Within PBE+D3, a lead-on-tin substitution (Pb_{Sn}) in orthorhombic ordered Au3Sn0.5Ge0.5 (space group Pmm2, #25) (1 in 4) is found to have a DOS within ~0.4 eV of E_F of 0.283 states/eV per atom.

A neutral magnesium-on-yttrium antisite defect (Mg_{Y}) (next to 12 Y) in hexagonal YMg (space group P-6m2, #187) (24-atom cell) was studied in r²SCAN, where its DOS within ~0.4 eV of E_F equals 1.045 states/eV per atom.

A germanium-on-aluminum substitution (Ge_{Al}) (next to 1 Cu and 6 Pt) in rhombohedral Al4CuPt3 (space group R3, #146) (1 in 16) was studied in GGA-PBE, where its DOS within ~0.4 eV of E_F equals 0.242 states/eV per atom.

An indium-on-niobium substitution (In_{Nb}) in tetragonal ZrNbO4 (space group P-4m2, #115) (under -2.4% of biaxial strain in the (001) plane, 1 in 4) was studied in GGA-PBE (remark: doubtful), where its DOS within ~0.4 eV of E_F equals 0.290 states/eV per atom.

A neutral titanium-on-nickel antisite defect (Ti_{Ni}) (next to 12 Al) in tetragonal Al11Ni2TaTi2 (space group P4mm, #99) (32-atom cell) was studied in GGA-PBE, where its DOS within ~0.4 eV of E_F equals 0.493 states/eV per atom.

Within GGA-PBEsol, neutral interstitial boron (B_{i}) in orthorhombic NbTiB2 (space group Amm2, #38) (28-atom cell) is found to have a DOS within ~0.4 eV of E_F of 0.353 states/eV per atom.

A neutral vacant indium site (Vac_{In}) in Heusler InAg2Li (space group Fm-3m, #225) (32-atom cell) was studied in GGA-PBEsol, where its DOS within ~0.4 eV of E_F equals 0.283 states/eV per atom.

Within optB88-vdW, Pd substituting for Ag in BaIrAgIn2 (space group I4mm) (1 in 5) is found to have a DOS within ~0.4 eV of E_F of 0.595 states/eV per atom.

Within GGA-PBEsol, a zinc-on-platinum substitution (Zn_{Pt}) in orthorhombic Al4NiPtIrRu (space group Pmmm, #47) (1 in 4) is found to have a DOS within ~0.4 eV of E_F of 0.351 states/eV per atom.

Within r²SCAN, tetragonal RuTiBa2O6 (space group P4/mmm, #123) is found to have a DOS within ~0.4 eV of E_F of 0.163 states/eV per atom, a DOS spin polarization near E_F of -58.60 % and a maximum local spin moment of 1.120 Bohr magnetons.

Within r²SCAN, trigonal CrNbLa2Ge6 (space group P-3m1, #164) is found to have a DOS within ~0.4 eV of E_F of 0.406 states/eV per atom.

Within r²SCAN, rhombohedral ordered Hf0.2Ti0.8N (space group R-3m, #166) is found to have a DOS within ~0.4 eV of E_F of 0.398 states/eV per atom.

Within r2SCAN+rVV10, a neutral Hf interstitial in Hf4ZrC5 (space group C2/m) (30-atom cell) is found to have a DOS within ~0.4 eV of E_F of 0.204 states/eV per atom.

Within GGA-PBEsol, AuBe5-type Ni5Hf (remark: doubtful) is found to have a DOS within ~0.4 eV of E_F of 1.074 states/eV per atom.

A silver-on-calcium substitution (Ag_{Ca}) in trigonal Zn2CaSb2 (space group P-3m1, #164) (1 in 6) was studied in GGA-PBE, where its DOS within ~0.4 eV of E_F equals 0.137 states/eV per atom.

AgTa2Sb3 (space group P-4m2) was studied in GGA-PBE, where its DOS within ~0.4 eV of E_F equals 0.488 states/eV per atom.

Within r²SCAN, a calcium-on-yttrium substitution (Ca_{Y}) in CaCu5-type Ni5Y (1 in 6) is found to have a DOS within ~0.4 eV of E_F of 0.900 states/eV per atom, a DOS spin polarization near E_F of -55.64 %, a M_tot per cell of 12.27 Bohr magnetons and a maximum local spin moment of 0.542 Bohr magnetons.

An antimony-on-platinum substitution (Sb_{Pt}) (next to 2 S and 4 Se) in monoclinic PtSSe (space group C2/m, #12) (25% Sb) was studied in PBE+D3(BJ) (remark: doubtful), where its DOS within ~0.4 eV of E_F equals 0.303 states/eV per atom.

A gallium-on-tin substitution (Ga_{Sn}) (3-fold site) in monoclinic ordered SnSi1.5Ge1.5C (space group Cm, #8) (1 in 6) was studied in RPBE, where its DOS within ~0.4 eV of E_F equals 0.135 states/eV per atom.

Within GGA-PBE, cubic Zn3Ni2Si (space group Fd-3m, #227) (remark: doubtful) is found to have a DOS within ~0.4 eV of E_F of 0.317 states/eV per atom.

Al substituting for Si in TaSi2 (space group P3212) (1 in 18) was studied in GGA-PBEsol, where its DOS within ~0.4 eV of E_F equals 0.298 states/eV per atom.

Within vdW-DF, a neutral Se-on-Zr antisite in ZrSeTe (space group P3m1) (27-atom cell) is found to have a DOS within ~0.4 eV of E_F of 0.203 states/eV per atom.

Within GGA-PBEsol, a neutral vacant cobalt site (Vac_{Co}) in monoclinic PdCoTe4 (space group P2/m, #10) (24-atom cell) is found to have a DOS within ~0.4 eV of E_F of 0.486 states/eV per atom.

δ′-Ti2N was studied in DFT-LDA, where its DOS within ~0.4 eV of E_F equals 0.476 states/eV per atom.